Simulation summary

1. ordered Cd0.6Zn0.4Se0.2Te0.8 in Imm2, (010) surface, slab thickness = 6.6 Å: DFT-HSE06 E_vac − E_CBM 3.64 eV
2. ordered Hg0.5Zn0.5Se0.5Te0.5 in Pmn21, (100) surface, slab thickness = 8.5 Å: DFT (LDA) E_vac − E_CBM 4.11 eV
3. SrAuP in Immm, (100) surface, 4.3 Å film: DFT-r2SCAN E_vac − E_CBM 3.03 eV
4. CaSn2Te3, film with its surfaces parallel to the (001) planes, ~13 Å thick ({110} of the parent cubic lattice): DFT (LDA) E_vac − E_CBM 4.79 eV
5. silver aluminum selenide (AgAlSe2) in P3m1, (11-20) surface, slab thickness = 5.6 Å: mTASK E_vac − E_CBM 2.70 eV
6. MgCd3Zn2S6, (10-10) film, about 12 Å thick ({11-20} on the underlying hexagonal axes): DFT-r2SCAN E_vac − E_CBM 3.79 eV
7. titanium trisulfide (TiS3), 2D sheet: HSE12s E_vac − E_CBM 4.69 eV
8. LiCl in P42/mnm, (001) surface, 11.8 Å film: DFT-HSE06 E_vac − E_CBM 1.31 eV
9. Lu2ZrO5 in Cmcm, (110) surface, 7.6 Å film: HISS+SOC E_vac − E_CBM 1.42 eV
10. ordered Hf0.8Zr0.2Se2 in C2/m, 2D sheet, 1 monolayer: HSE06+D3 E_vac − E_CBM 4.85 eV
11. K2AuAgO4 in Amm2, (010) surface, slab thickness = 10.7 Å: DFT-PBEsol E_vac − E_CBM 3.83 eV
12. MgCdZn3Te5 in Imm2, (100) surface, 8.8 Å film: DFT-PBEsol E_vac − E_CBM 3.53 eV
13. corundum-type In2O3 in R-3c, (0001) surface, 7.3 Å film: DFT-PBEsol E_vac − E_CBM 5.17 eV; vs experiment: In2O3 (Ia-3): electron affinity = 4.5 eV
14. CdNiF4, film with its surfaces parallel to the (010) planes, t_film ≈ 10 Å, surface ∥ parent {110}_tet, Br replacing the outermost F: DFT-HSE06 (remark: doubtful) E_vac − E_CBM 4.63 eV
15. IrSnSe in P21/c, (100) surface, slab thickness = 11.8 Å: DFT (LDA) E_vac − E_CBM 4.17 eV
16. YAgOSe in R-3m, (11-20) surface, slab thickness = 9.9 Å: DFT-r2SCAN E_vac − E_CBM 3.87 eV